First-principles data

We ran r2SCAN+rVV10 on C14H12BNO8 (P-1) and found that its electron density of states mass is 5.8 m_e, its effective density of conduction states at 300 K is 3.5e+20 per cm³, its distance to the next conduction band is 0.04 eV, its hole mass is 33 m_e, its hole density of states mass is 12 m_e and its effective density of valence states at 300 K is 1.1e+21 per cm³. We ran DFT-r2SCAN on Nb2VRh (P4_2/mmc, No. 131) and found that its interband ε2 (3 eV) is 18 and its interband ε2 (5 eV) is 12. When CsK2Yb(PO4)2 (P-3m1, No. 164) is calculated with DFT-r2SCAN, the magnetisation is 0.054 T. We ran r2SCAN+rVV10 on MnTi5S10 (P-3m1, No. 164) and found that its magnetisation is 0.12 T and its spin polarisation at Fermi level is -57 %.